With GAM, we obtain for a (10-11) film of Fe-Ni compound Fe$_{4}$Ni (approx. thickness: 8 Å, orientation: {733} (parent cubic basis), substitution: Ru for outermost Fe) a workfunction of 4.32 eV.
Calculations on the (001) surface of Al2VO5 (Cmcm) (14.3 Å film) with DFT (r2SCAN) yield a workfunction of 5.70 eV.
With HSE12, we obtain for tetragonal Rh-Ni compound Rh$_{5}$Ni (110) (P4/mmm) (5.7 Å slab) a workfunction of 4.84 eV.
With DFT (PBEsol), we obtain for tetragonal Zr-Co-Sn compound Zr$_{2}$Co$_{2}$Sn (100) (P4/mbm) (7.1 Å slab) a workfunction of 3.62 eV.
With r2SCAN+SOC, we obtain for tetragonal Ba-Sr-Zn compound BaSr$_{4}$Zn (101) (P4/mmm) (11.6 Å slab) a workfunction of 2.51 eV.
With DFT (r2SCAN), we obtain for orthorhombic hafnium tantalum niobium germanide Hf$_{2}$TaNbGe$_{2}$ (001) (Immm) (22.0 Å slab) a workfunction of 3.14 eV.
With vdW-DF3-opt1, we obtain for a (110) film of Ca-Y-Ru compound CaY$_{2}$Ru (approximately 10 Å thick, indexed in the ordered unit cell, with Ba on the outermost Ca sites) a workfunction of 2.84 eV.
Calculations on hexagonal Ag-Al compound Ag$_{5}$Al (10$\bar{1}$0) (P$\bar{6}$2m) (17.1 Å slab) with hybrid DFT (HSE06) yield a workfunction of 3.96 eV.
Calculations on hexagonal Co-Ni-Cu compound CoNiCu$_{2}$ (11$\bar{2}$0) (P$\bar{6}$m2) (7.4 Å slab) with HISS (remark: doubtful) yield a workfunction of 4.25 eV.
Calculations on a (10-10) film of manganese copper germanide Mn$_{3}$Cu$_{4}$Ge$_{2}$ (approximately 12 Å thick, indexed in the ordered unit cell, with Au on the outermost Cu sites) with DFT (PBEsol) yield a workfunction of 4.65 eV.
Calculations on a (101) film of Nb-Ir compound NbIr (thickness ~9 Å, V replacing the outermost Nb atoms) with vdW-DF2 yield a workfunction of 4.33 eV.
With DFT (PBEsol), we obtain for monoclinic Pd-Ni-Au-Sn compound PdNiAu$_{2}$Sn$_{6}$ (010) (P2$_{1}$/c) (9.6 Å slab) a workfunction of 4.22 eV.
Calculations on the (11-20) surface of Cr3N (P6322) (4.6 Å film) with DFT (PBEsol) (remark: doubtful: this method may have relaxed the cell to another structure than the given one) yield a workfunction of 3.86 eV.
Calculations on the (10-10) surface of SrCu3Si2 (P63/mmc) (7.0 Å film) with DFT (PBEsol) yield a workfunction of 4.12 eV.
With HSE12s, we obtain for tetragonal La-Ag-Al compound LaAg$_{2}$Al$_{2}$ (100) (I4/mmm) (9.0 Å slab) a workfunction of 3.72 eV.
Calculations on the (110) surface of RuRh2Pt (P4mm) (5.7 Å film) with DFT (r2SCAN) yield a workfunction of 5.11 eV.
With DFT (r2SCAN), we obtain for tetragonal Zr-Ti-Ir compound Zr$_{5}$Ti$_{4}$Ir$_{4}$ (101) (I4/m) (7.9 Å slab) a workfunction of 3.65 eV.
With DFT (r2SCAN), we obtain for orthorhombic Co-Ni-Ag-Al compound Co$_{2}$NiAgAl$_{4}$ (100) (Cmmm) (9.1 Å slab) a workfunction of 3.98 eV.
With DFT (LDA), we obtain for orthorhombic Y-Ni compound Y$_{2}$Ni$_{3}$ (110) (Cmce) (8.8 Å slab) a workfunction of 3.57 eV.
With hybrid DFT (HSE06), we obtain for tetragonal Ag-Cu compound Ag$_{9}$Cu (101) (P4/m) (10.1 Å slab) a workfunction of 3.94 eV.
Calculations on the (110) surface of RhCo (I41/amd) (10.2 Å film) with HSE12s (remark: doubtful) yield a workfunction of 4.36 eV.
Calculations on monoclinic Pd-Au compound Pd$_{5}$Au (100) (C2/m) (4.5 Å slab) with MVS yield a workfunction of 5.22 eV.
Calculations on a (11-20) film of BaSr2Cu (about 9 Å thick (on the ordered crystal's own axes), with Ca for the outermost Ba) with DFT (r2SCAN) yield a workfunction of 2.66 eV.
With DFT (r2SCAN), we obtain for orthorhombic chromium cobalt boride CrCoB (110) (Fmmm) (7.1 Å slab) (remark: doubtful) a workfunction of 4.14 eV.
Calculations on orthorhombic Y-Ni-Ga compound YNiGa (010) (Pnma) (8.5 Å slab) with DFT (PBEsol) yield a workfunction of 3.82 eV.
With r2SCAN+SOC, we obtain for D019 SnTi$_{3}$ (10$\bar{1}$1) (3.4 Å slab) a workfunction of 3.77 eV.
Calculations on a (110) film of Pt-Hg compound PtHg (thickness ~8 Å, Cd replacing the outermost Hg atoms) with hybrid DFT (HSE06) yield a workfunction of 4.41 eV.
Calculations on orthorhombic iron boride Fe$_{3}$B (010) (Pnma) (16.3 Å slab) with hybrid DFT (HSE06) (remark: doubtful) yield a workfunction of 3.57 eV.
Calculations on rhombohedral Ta-Nb-Co compound Ta$_{3}$Nb$_{4}$Co$_{6}$ (10$\bar{1}$1) (R$\bar{3}$m) (12.6 Å slab) with DFT (r2SCAN) yield a workfunction of 4.15 eV.
With hybrid DFT (HSE06), we obtain for a (11-20) film of zirconium tantalum tungsten carbide ZrTa$_{2}$WC$_{4}$ (thickness ~8 Å, Hf replacing the outermost Ta atoms) a workfunction of 3.34 eV.
With DFT (r2SCAN), we obtain for the (100) surface of Co3PdNi3 (I4mm) (3.8 Å film) a workfunction of 4.30 eV.
Calculations on a (001) film of Mn3Co2 (about 9 Å thick ({11-21} on the underlying hexagonal axes), with Ir for the outermost Co) with BEEF-vdW (remark: doubtful) yield a workfunction of 4.94 eV.